Computed values

a-InGaZnO<sub>4</sub>, Ga atom (bonded to 4 O; 3.82 Å from the defect) at an O vacancy holding one H (charge -1; as H on metal; the missing O was bonded to 3 In and 1 Ga; nearest metals In at 2.1 Å, In at 2.3 Å, Ga at 2.4 Å, In at 2.6 Å and Ga at 3.7 Å)
functional: r2SCAN meta-GGA
remark: such values missed their lab check; a learned potential made the glass; metals trap two of the electrons, and in HSE06 such forms are almost never as stable as charge +1
NQCC C_Q for Ga-71: -16.7 MHz
electric-field-gradient (EFG) asymmetry η: 0.68